Calculated properties

PBEsol predicts that the (11-20) surface of GePbCSn [P3m1] (8.1 Å film) has a mean nearest-neighbor separation of 2.290 Å, a slab thickness d between the centres of the outermost atoms of 7.448 Å and a minimum distance between any two atoms of 2.077 Å.
PBEsol predicts that the (0001) face of trigonal Mg2YbSb2 [#164] (14.8 Å film) has a mean nearest-neighbor separation of 2.873 Å, a slab thickness d between the centres of the outermost atoms of 12.38 Å and a minimum distance between any two atoms of 2.748 Å.
PBEsol gives the (001) face of marcasite FeTe2 (9.6 Å film) a mean nearest-neighbor separation of 2.447 Å, a slab thickness d between the centres of the outermost atoms of 7.682 Å and a minimum distance between any two atoms of 2.410 Å.
PBEsol predicts that the (110) face of CsCl-type CoSi [#221] (11.7 Å film) has a mean nearest-neighbor separation of 2.330 Å, a slab thickness d between the centres of the outermost atoms of 9.915 Å and a minimum distance between any two atoms of 2.266 Å.
PBE predicts that the (001) face of NaCl-type InTe (15.7 Å film) has a mean nearest-neighbor separation of 3.105 Å, a slab thickness d between the centres of the outermost atoms of 13.23 Å and a minimum distance between any two atoms of 3.041 Å.
PBEsol gives the (11-20) surface of GaAl2Sb3 [P3m1] (8.7 Å film) a mean nearest-neighbor separation of 2.652 Å, a slab thickness d between the centres of the outermost atoms of 7.164 Å and a minimum distance between any two atoms of 2.630 Å.
PBE gives the (0001) face of hexagonal close-packed Ru (12.9 Å film) a mean nearest-neighbor separation of 2.615 Å, a slab thickness d between the centres of the outermost atoms of 10.60 Å and a minimum distance between any two atoms of 2.593 Å.
PBEsol gives a (0001)-oriented film of Al2O3 (about 11 Å thick, with Y for the outermost Al) a mean nearest-neighbor separation of 1.858 Å, a thickness between the outermost atoms of 10.40 Å and a nearest-neighbour distance from a substitution site to the rest of the slab of 2.013 Å.
PBEsol gives the (110) face of tetragonal Al2CoRu [#123] (10.3 Å film) a mean nearest-neighbor separation of 2.468 Å, a slab thickness d between the centres of the outermost atoms of 8.304 Å and a minimum distance between any two atoms of 2.388 Å.
PBEsol predicts that the (110) face of tetragonal ordered Ga0.5Al0.5N [#123] (6.2 Å film) has a mean nearest-neighbor separation of 2.041 Å, a slab thickness d between the centres of the outermost atoms of 4.277 Å and a minimum distance between any two atoms of 1.978 Å.
PBE+D3(BJ) gives a sheet of ZrS2 [P-3m1] (5 layers) a mean nearest-neighbor separation of 2.558 Å, a thickness between the outermost atoms of 25.81 Å and a mean interlayer d-spacing of 5.722 Å.
PBE+D3(BJ) predicts that an isolated sheet of monoclinic Ti2ZrHf2S10 [#5] (2 layers) has a mean nearest-neighbor separation of 2.459 Å, a thickness between the outermost atoms of 8.603 Å and a mean interlayer d-spacing of 5.690 Å.
PBEsol predicts that the (110) face of cubic ZnS (17.1 Å film) has a mean nearest-neighbor separation of 2.293 Å, a slab thickness d between the centres of the outermost atoms of 15.45 Å and a minimum distance between any two atoms of 2.246 Å.
PBEsol predicts that the (010) face of monoclinic GaCoNa2O4 [#12] (7.3 Å film) has a mean nearest-neighbor separation of 1.991 Å, a slab thickness d between the centres of the outermost atoms of 6.439 Å and a minimum distance between any two atoms of 1.818 Å.
PBE gives the (010) surface of PtPdSi2 [Pmc21] (12.2 Å film) a mean nearest-neighbor separation of 2.416 Å, a slab thickness d between the centres of the outermost atoms of 10.94 Å and a minimum distance between any two atoms of 2.382 Å.
PBEsol predicts that the (100) face of orthorhombic NbTaAsP [#44] (6.7 Å film) has a mean nearest-neighbor separation of 2.471 Å, a slab thickness d between the centres of the outermost atoms of 5.354 Å and a minimum distance between any two atoms of 2.366 Å.